Calculated properties

The (211) facet of cubic Ba₃Bi₄O₁₂ (barium bismuth oxide) (space group #229) was studied in r2SCAN, where its specific surface energy equals 0.84 J/m^2. Within r²SCAN+rVV10, rhombohedral TiSeS(011̄2) (space group #160) (remark: may be polar) is found to have a specific surface energy of 0.58 J/m^2. monoclinic intermetallic NiCu₄Al₅(301̄) (space group #12) (nonmagnetic calculation) was studied in r2SCAN, where its specific surface energy equals 1.72 J/m^2. Within r2SCAN, hexagonal intermetallic BaAu₂(112̄2) (space group #191) is found to have a specific surface energy of 0.56 J/m^2.